With r2SCAN (on a learned potential's structures, which DFT didn't relax again where its forces were small, with any size correction from that potential's own relaxations), we obtain for Hf<sub>3</sub>ZrSi<sub>2</sub> in Fmm2 (ion: Si, by: vacancy, directions: 1) a migration energy for vacancy-mediated Si diffusion along the most favorable pathway of 1.68 eV.